DFT results

PBEsol on rescaled r2SCAN geometries gives the C-O interstitial pair in CuAl2 (copper dialuminide) (I4/mcm) (modelled in a 96-site supercell of the θ phase) (remark: not checked against measurements) a binding energy Eb in the most energetically favorable arrangement identified (positive values indicate attraction) of 0.135 eV.

r2SCAN+rVV10 gives isolated Ir atom on substrate-free 1H-WSe2 single layer with two side-by-side through-thickness Se divacancies (remark: this method missed its lab check) an E_ads at the most favorable site, referenced to the isolated atom, positive for binding of 6.62 eV, an energy of the Ir atom at its global minimum site, bulk Ir as reference of 0.97 eV and a ΔE at the most stable site, relative to an adatom on the defect-free sheet of -4.07 eV.

PBEsol on rescaled r2SCAN geometries gives the N-P pair (interstitial N and P on Cu's site) in Cu (Fm-3m) (108-site supercell, 4.02 Å apart, sharing 1 host neighbour, N beside 6 Cu) (remark: not checked against measurements; may not be converged with the k-mesh) a binding energy (positive for attraction) of -0.023 eV.

r2SCAN+rVV10 gives single Sc atom on suspended single-layer 1H-MoSe2 with one V_Se in the top face (remark: this method missed its lab check) an E_ads at the most favorable site, referenced to the isolated atom, positive for binding of 5.30 eV, an ETS (through-sheet penetration, free atom = 0) of -1.47 eV, an energy of the Sc atom at its global minimum site, bulk Sc as reference of -1.10 eV, an energy change on moving one Sc atom from the bulk to the transition state for crossing the sheet of 2.73 eV, a ΔE at the most stable site, relative to an adatom on the defect-free sheet of -3.29 eV and a transition-state energy of through-layer migration, adatom on the pristine layer as reference of 0.53 eV.

HSE06+rVV10 on r2SCAN+rVV10 geometries predicts that one Ni atom on free-standing single-layer 1H-MoS2 with a lone substitutional Nb on one Mo position (remark: the same calculation in r2SCAN+rVV10 missed its lab check) has an E_ads at the most favorable site, referenced to the isolated atom, positive for binding of 3.59 eV and a ΔE at the most stable site, relative to an adatom on the defect-free sheet of -1.28 eV.

r2SCAN+rVV10 predicts that single platinum adatom on suspended monolayer WSe2 (1H polytype) without defects (remark: this method missed its lab check) has an E_ads at the most favorable site, referenced to the isolated atom, positive for binding of 2.69 eV, an ETS (through-sheet penetration, free atom = 0) of -0.23 eV, an energy of the Pt atom at its global minimum site, bulk Pt as reference of 3.42 eV and an energy change on moving one Pt atom from the bulk to the transition state for crossing the sheet of 5.88 eV.

rev-vdW-DF2 on r2SCAN+rVV10 geometries predicts that single Co atom on free-standing monolayer 1H-MoSe2 with a V_MoSe3 vacancy complex (one Mo and three neighbouring Se, cut from the upper face) (remark: the same calculation in r2SCAN+rVV10 missed its lab check) has an E_ads at the most favorable site, referenced to the isolated atom, positive for binding of 5.34 eV and a ΔE at the most stable site, relative to an adatom on the defect-free sheet of -3.01 eV.

rev-vdW-DF2 on r2SCAN+rVV10 geometries predicts that one Au atom on free-standing monolayer h-BN with a single B vacancy (remark: the same calculation in r2SCAN+rVV10 missed its lab check) has an E_ads at the most favorable site, referenced to the isolated atom, positive for binding of 3.89 eV, an ETS (through-sheet penetration, free atom = 0) of -3.13 eV, a ΔE at the most stable site, relative to an adatom on the defect-free sheet of -3.52 eV and a transition-state energy of through-layer migration, adatom on the pristine layer as reference of -2.77 eV.

rev-vdW-DF2 on r2SCAN+rVV10 geometries predicts that one Mg atom on free-standing pristine monolayer h-BN (remark: the same calculation in r2SCAN+rVV10 missed its lab check) has an E_ads at the most favorable site, referenced to the isolated atom, positive for binding of 0.15 eV and an ETS (through-sheet penetration, free atom = 0) of 6.65 eV.

HSE06+rVV10 on r2SCAN+rVV10 geometries gives one Ir atom on free-standing single-layer trigonal-prismatic (1H) MoS2 with one top-face S vacancy, at 2% biaxial tensile strain (remark: the same calculation in r2SCAN+rVV10 missed its lab check) an E_ads at the most favorable site, referenced to the isolated atom, positive for binding of 5.67 eV, an ETS (through-sheet penetration, free atom = 0) of -2.95 eV, a ΔE at the most stable site, relative to an adatom on the defect-free sheet of -2.52 eV and a transition-state energy of through-layer migration, adatom on the pristine layer as reference of 0.20 eV.

RPBE on r2SCAN+rVV10 geometries predicts that Cr adatom on free-standing 1H-WSe2 monolayer with a WSe_6 vacancy, one W removed with all six nearest Se (remark: the same calculation in r2SCAN+rVV10 missed its lab check; the empty opening is metastable) has an E_ads at the most favorable site, referenced to the isolated atom, positive for binding of 4.48 eV and a ΔE at the most stable site, relative to an adatom on the defect-free sheet of -4.08 eV.

rev-vdW-DF2 on r2SCAN+rVV10 geometries gives Ag adatom on free-standing 1L 1H-WS2 with one V_W point defect (remark: the same calculation in r2SCAN+rVV10 missed its lab check) an E_ads at the most favorable site, referenced to the isolated atom, positive for binding of 2.88 eV, an ETS (through-sheet penetration, free atom = 0) of -2.86 eV, a ΔE at the most stable site, relative to an adatom on the defect-free sheet of -2.31 eV and a transition-state energy of through-layer migration, adatom on the pristine layer as reference of -2.29 eV.

rev-vdW-DF2 on r2SCAN+rVV10 geometries predicts that single Li atom on freestanding 1T-HfSe2 monolayer with one Se vacancy in the top Se layer (remark: the same calculation in r2SCAN+rVV10 missed its lab check; a site away from the opening is lower) has an E_ads at the most favorable site, referenced to the isolated atom, positive for binding of 2.43 eV and a ΔE at the most stable site, relative to an adatom on the defect-free sheet of 0.24 eV.

r2SCAN+rVV10 predicts that one Ni adatom on unsupported graphene with a tri-vacancy (remark: this method missed its lab check) has an E_ads at the most favorable site, referenced to the isolated atom, positive for binding of 6.89 eV, an energy of the Ni atom at its global minimum site, bulk Ni as reference of -2.04 eV and a ΔE at the most stable site, relative to an adatom on the defect-free sheet of -5.70 eV.

r2SCAN+rVV10 predicts that one Zn atom on free-standing pristine monolayer 1T-PtSe2 (remark: this method missed its lab check; may not be converged) has an E_ads at the most favorable site, referenced to the isolated atom, positive for binding of 0.89 eV, an ETS (through-sheet penetration, free atom = 0) of 1.17 eV, an energy of the Zn atom at its global minimum site, bulk Zn as reference of 0.80 eV and an energy change on moving one Zn atom from the bulk to the transition state for crossing the sheet of 2.86 eV.

rev-vdW-DF2 on r2SCAN+rVV10 geometries gives one Sn atom on free-standing monolayer 1H-MoSe2 with a vacancy of one Mo and all its six Se neighbours (remark: the same calculation in r2SCAN+rVV10 missed its lab check; the empty opening is metastable) an E_ads at the most favorable site, referenced to the isolated atom, positive for binding of 6.76 eV and a ΔE at the most stable site, relative to an adatom on the defect-free sheet of -5.65 eV.